Calculated properties

r²SCAN with HSE06 band edges gives Se on S's site in ZrP2S6 (P42/m) (site 4j at 0.18 0.84 0) a transition level ε(2+/0) measured from the VBM of 0.15 eV and a transition level ε(2+/0) measured down from the CBM of 2.36 eV.

HSE06 predicts that a H interstitial in scheelite-type RbIO4 (remark: further charges may be stable) has a transition level ε(+/-) measured from the VBM of 2.87 eV and a transition level ε(+/-) measured down from the CBM of 1.70 eV.

r²SCAN with HSE06 band edges predicts that a N-for-O substitution in Sr9Cu2Zn4O14 (C2/m) (site 4i at 0.08 0 0.59) has a 300 K emission peak width (FWHM) for capture of a VBM hole by the -1 charge state of 0.51 eV.

r2SCAN predicts that the (20-1) surface of Ba3Bi2(PO4)4 (C2/c) (ending in BiO over 3 O) has a vertical relaxation of surface bismuth (negative towards the centre of the slab) of -0.47 angstrom and a vertical relaxation of surface oxygen (negative towards the centre of the slab) of 0.06 angstrom.

r²SCAN+rVV10 gives the Ag2CuSnSe4(110) surface (I-4) (half a plane of Se termination above AgSn and, on the other side, half a plane of Se termination above AgCuSe2) an avg. surface energy γs of 0.62 J/m2 and an average of the principal surface stresses (mean of both faces, tension positive) of 0.1 N/m.

r²SCAN with HSE06 band edges predicts that a Nd-for-Na substitution in K5Na3Mo4O16 (P1) (site 1a at 0.72 0.38 0.59) (remark: further charges may be stable; 4f levels left out) has a transition level ε(2+/+) measured from the VBM of 4.52 eV, a transition level ε(2+/+) measured down from the CBM of 1.36 eV, a transition level ε(+/0) measured from the VBM of 5.00 eV and a transition level ε(+/0) measured down from the CBM of 0.88 eV.

r²SCAN+rVV10 predicts that NbVCSe2 (P3m1) has an E_exf per unit area of 25.8 meV/Å^2, an E_exf of 47 meV/atom, a N(EF) of the monolayer of 0.20 per eV per atom, a monolayer band overlap of 0.54 eV and a vacuum level difference between the two sides of the monolayer of 0.17 eV.

r2SCAN predicts that the Mg3Sn2O7(110) surface (Cmc21) (O termination above Mg, from the bulk band edges) has an E_vac − E_VBM of 7.3 eV.